Computed values

crystal; symmetry; case; theory; V/N [Å³/atom]
scandium niobate; P4̄m2; -; DFT-LDA; 10.1
Ba₂NbO₆Sn; P4/mmm; -1.5% equibiaxial strain in (001); GGA-PBE; 14.7